First-principles data

| crystal | system | method | d_min(Cl_ads-Zn_surf) [Å] | d_min(H_ads-O_surf) [Å] |
|---|---|---|---|---|
| HCl adsorbed on bare wurtzite ZnO(10-10) | coverage 0.75 per nm², reacted: split into Cl (on Zn) and H (on O), 1 Cl-H bond opened | r²SCAN+rVV10 | 2.29 | 0.97 |